Calculated properties

Formula, Space group, Case, Theory, Remark, Result
diamond-cubic Ge, Fd-3m, "N on Ge's site, in the growth that favours it most", r2SCAN with HSE06 band edges, -, formation energy in the -1 charge state with the Fermi level at the valence band maximum 3.85 eV; formation energy in the -2 charge state with the Fermi level at the valence band maximum 4.87 eV; formation energy in the -3 charge state with the Fermi level at the valence band maximum 5.74 eV
Ti₂Bi₂O₇, C2/m, "chlorine substitutional on oxygen (Cl_O), Wyckoff position 8j (0.23, 0.33, 0.74)", r2SCAN with HSE06 band edges, further charges may be stable, (+1/0) level relative to the valence band maximum 3.00 eV; (+1/0) level's depth below the conduction band minimum 0.86 eV
fluorite-type Ga₂Pt, Fm3̄m, "(100) slab, top layer half a layer of Pt, then 2 Ga", DFT-r2SCAN, -, E_surf 1.49 J/m2
AlAg₂BO₄, I4̄, "(101) slab, top layer Ag, then O, from the bulk band edges", DFT-r2SCAN, -, VBM depth below vacuum 5.27 eV
Zn₂CdS₃, Cc, "(101) slab, top layer S, then CdZn₂S", DFT-r2SCAN, -, mean E_surf 0.50 J/m2; mean surface stress (f_xx + f_yy)/2 (tension positive) 0.2 N/m
Cu2B2SeS3, C2, N on Se's site, r2SCAN with HSE06 band edges, -, (0/-1) level relative to the valence band maximum 0.09 eV; (0/-1) level's depth below the conduction band minimum 2.48 eV
ScYRb₂Te₄, P2/m, zirconium substitutional on yttrium (Zr_Y), r2SCAN+rVV10 with HSE06 band edges, -, (+1/0) level relative to the valence band maximum 1.19 eV; (+1/0) level's depth below the conduction band minimum 0.57 eV; (0/-1) level relative to the valence band maximum 1.67 eV; (0/-1) level's depth below the conduction band minimum 0.10 eV
La₄O₄Se₂S, Amm2, "neutral selenium vacancy (V_Se), in the selenium-rich limit", DFT-r2SCAN, -, energy of formation with atoms fixed at their unrelaxed positions 1.66 eV; total moment difference (final − initial) 0.0 μ_B
sillenite-type TiBi₁₂O₂₀, -, bismuth interstitial (Biᵢ), DFT-HSE06, -, (+3/+1) level relative to the valence band maximum 2.57 eV; (+3/+1) level's depth below the conduction band minimum 0.96 eV
BaGeTeO₆, P6̄c2, antimony substitutional on tellurium (Sb_Te), r2SCAN with HSE06 band edges, further charges may be stable, ZPL (e⁻ capture at q = 0) 3.17 eV; reorganization energy for electron capture by the q = 0 defect 1.56 eV; average phonon energy ⟨ħω⟩ for electron trapping at a defect of charge 0 62 meV; lower bound to the Huang-Rhys S factor for electron capture at a centre in charge state 0 24.9; classical CC-diagram barrier to nonradiative electron trapping by a defect of charge 0 0.42 eV; luminescence band maximum for radiative capture of an electron by the defect with charge 0 1.61 eV
WSr₃N₄, Pmn2₁, vanadium substitutional on tungsten, DFT-HSE06, -, (+1/0) level relative to the valence band maximum 0.22 eV; (+1/0) level's depth below the conduction band minimum 2.91 eV; (0/-1) level relative to the valence band maximum 1.12 eV; (0/-1) level's depth below the conduction band minimum 2.01 eV
Cu₂La₂GeSi, P6̄m2, "(0001) slab, top layer half a layer of La, then CuGe", DFT-r2SCAN, -, vacuum work function 1.79 eV
GaAlSb2, R3m, interstitial Al, r2SCAN+rVV10 with HSE06 band edges, further charges may be stable, (+1/0) level relative to the valence band maximum 1.04 eV; (+1/0) level's depth below the conduction band minimum 0.01 eV
Al₉Pd₂Sr, I4₁/amd, "(101) slab, top layer half a layer of Pd, then 2 Al", DFT-r2SCAN, -, change in distance of the outermost Pd atoms from the slab midplane on relaxation -0.32 angstrom
Al₅CoMn₄, P4/mmm, "(100) slab, top layer 5 Al, then Mn₄Co", DFT-r2SCAN, -, vacuum work function 3.76 eV
GaIn₂F₅, C2/c, magnesium substitutional on gallium (Mg_Ga), r2SCAN+rVV10 with HSE06 band edges, further charges may be stable, luminescence band width at 300 K for capture of an electron by the defect with charge 0 0.61 eV
NbCoO₄, C2/m, "(001) slab, top layer 2 O, then Co", r2SCAN+U, -, theoretical energy gap at the surface 1.35 eV
2H-MoSe₂, -, interstitial hydrogen atom (Hᵢ), r2SCAN+rVV10 with HSE06 band edges, "The perfect crystal gains by a distortion that a defect or a carrier set off in another calculation, so it is probably unstable at 0 K, and these numbers are for the undistorted form", "zero-phonon line energy E_ZPL for capture of a hole by the defect with charge 0 0.99 eV; Franck–Condon relaxation energy on hole trapping by the 0 charge state 0.14 eV; ⟨ħω⟩ (h⁺ capture, initial q = 0) 28 meV; lower limit of the Huang-Rhys parameter for hole capture at q = 0 4.9; classical barrier height E_b for nonradiative h⁺ capture at q = 0 1.31 eV; PL peak position for radiative hole capture by the 0 charge state 0.85 eV"
Ta₂NiMg₂O₈, C2/c, "(001) slab, top layer half a layer of O, then O, half a layer of O and O, from the bulk band edges", DFT-HSE06, -, electron affinity (EA) 2.95 eV
ferroelectric orthorhombic ZrO₂, -, nickel substitutional on zirconium (Ni_Zr), r2SCAN with HSE06 band edges, further charges may be stable, (-1/-2) level relative to the valence band maximum 1.85 eV; (-1/-2) level's depth below the conduction band minimum 3.64 eV; (-2/-4) level relative to the valence band maximum 4.87 eV; (-2/-4) level's depth below the conduction band minimum 0.63 eV
Al₈SbAs₇, F4̄3m, "oxygen substitutional on arsenic (O_As), at (0.5, 0.25, 0.25), Wyckoff 24g, synthesis conditions most conducive to this defect", r2SCAN with HSE06 band edges, further charges may be stable, formation energy in the +1 charge state with the Fermi level at the valence band maximum 1.99 eV; formation energy in the 0 charge state with the Fermi level at the valence band maximum 2.91 eV; formation energy in the -1 charge state with the Fermi level at the valence band maximum 3.82 eV
Y₂SrSi₃O₁₀, P1̄, "aluminum substitutional on silicon (Al_Si), site multiplicity 2, Wyckoff letter i, coordinates 0.17, 0.86, 0.33", r2SCAN with HSE06 band edges, further charges may be stable, (0/-1) level relative to the valence band maximum 1.53 eV; (0/-1) level's depth below the conduction band minimum 5.28 eV
zircon-type LuVO4, I41/amd, F on O's site, r2SCAN with HSE06 band edges, further charges may be stable, unpaired-spin count for q = +1 0.00; unpaired-spin count for q = 0 1
TiCaF₅, C2/c, "(110) slab, top layer F, then F and F, from the bulk band edges", r2SCAN+U, -, electron affinity (EA) 4.95 eV
Be₃ZnSe₄, P4̄3m, "(310) slab, top layer Zn (out of ZnBeSe₂), then Se (out of Be₂Se₂), ZnBeSe (out of ZnBeSe₂), BeSe₂ (out of Be₂Se₂) and ZnBeSe₂, from the bulk band edges", DFT-HSE06, -, electron affinity (EA) 1.96 eV
HfS₂, P6₃/mmc, "hafnium interstitial (Hfᵢ), at the chemical potential limit most favorable to the defect", r2SCAN+rVV10 with HSE06 band edges, further charges may be stable, formation energy with the Fermi level at midgap -2.96 eV
wurtzite ZnO, P63mc, Cl on O's site next to Sn on Zn's site, DFT-HSE06, shallow levels aren't counted, maximum stable charge 3 e; minimum stable charge 1 e
Ti3O, P-31c, "neutral Ti vacancy, Ti-rich", DFT-r2SCAN, -, formation enthalpy 2.98 eV
In₆ZrSc₅, Immm, "(123) slab, top layer In6ZrSc5, then In6ZrSc5", DFT-r2SCAN, -, vacuum work function 4.00 eV
Ba3Hf2S7, I4/mmm, "(101) surface, ending in half a plane of S over HfS, S and Ba, from the bulk band edges", r2SCAN+rVV10, -, VBM depth below vacuum 5.33 eV
wurtzite BeO, -, interstitial copper atom (Cuᵢ), DFT-HSE06, further charges may be stable, ZPL (e⁻ capture at q = +2) 6.67 eV; reorganization energy for electron capture by the q = +2 defect 1.01 eV; average phonon energy ⟨ħω⟩ for electron trapping at a defect of charge +2 127 meV; classical CC-diagram barrier to nonradiative electron trapping by a defect of charge +2 7.95 eV; luminescence band maximum for radiative capture of an electron by the defect with charge +2 5.66 eV; luminescence band width at 300 K for capture of an electron by the defect with charge +2 0.85 eV
cristobalite-type GeO₂, P4₁2₁2, oxygen interstitial (Oᵢ), r2SCAN with HSE06 band edges, -, zero-phonon line energy E_ZPL for capture of a hole by the defect with charge -1 3.58 eV; Franck–Condon relaxation energy on hole trapping by the -1 charge state 2.71 eV